| Crystal | Space group | Case | Method | Remark | EA [eV] | expt. |
|---|---|---|---|---|---|---|
| r-BN | R3m | sheet, 3 layers | DFT (LDA) | doubtful | 2.06 | BN (cubic, F-43m): electron affinity = -0.3 eV |
| Al₅PAs₃Sb | R3m | (112̄0) slab, 8.2 Å thick layer | DFT-PBE | - | 4.21 | - |
| InSbSe₃ | R3m | sheet, number of layers: 1 | DFT (LDA) | doubtful | 5.25 | - |
| tantalum pentoxide | Pmmn | (010) slab, 6.5 Å thick layer | DFT-PBE | - | 3.66 | Ta2O5 (phase not stated): electron affinity = 3.2 eV |
| rutile MgF2 | P42/mnm | (110) surface, 9.8 Å film | DFT (LDA) | - | 3.31 | - |
| MoSSe | - | sheet, at an in-plane biaxial strain of +1% | HSE06@PBE | doubtful | 3.31 | - |
| β-mercury sulfide | F4̄3m | (110) slab, 6.2 Å thick layer | DFT-PBEsol | - | 4.67 | - |
| Bi2O2Se | I4/mmm | (101) surface, 7.5 Å film | LAK | - | 2.65 | - |